Calculated properties

optB88-vdW//rev-vdW-DF2 gives MoBr4 adsorbed on the Mo (110) facet (remark: the same calculation in rev-vdW-DF2 missed its lab check on binding energies; some starts fell apart, so it may be short-lived) a free energy of adsorption with harmonic vibrational contributions at 200 °C and 10 Pa of -4.79 eV, a free energy of adsorption with harmonic vibrational contributions at 300 °C and 10 Pa of -4.50 eV and a free energy of adsorption with harmonic vibrational contributions at 400 °C and 10 Pa of -4.22 eV.
rev-vdW-DF2 gives cyclo[CH2CH2CH2CH2CH2CH2]* on Ru(10-15) (remark: this method missed its lab check on binding energies) a free energy of adsorption with harmonic vibrational contributions at 200 °C and 10 Pa of 0.28 eV, a free energy of adsorption with harmonic vibrational contributions at 300 °C and 10 Pa of 0.51 eV and a free energy of adsorption with harmonic vibrational contributions at 400 °C and 10 Pa of 0.74 eV.
optB88-vdW//rev-vdW-DF2 predicts that chd adsorbed on Si-terminated tetragonal MoSi2(112) (chd: 1,3-cyclohexadiene) (remark: the same calculation in rev-vdW-DF2 missed its lab check on binding energies) has a free energy of adsorption with harmonic vibrational contributions at 200 °C and 10 Pa of -0.58 eV, a free energy of adsorption with harmonic vibrational contributions at 300 °C and 10 Pa of -0.29 eV and a free energy of adsorption with harmonic vibrational contributions at 400 °C and 10 Pa of 0.00 eV.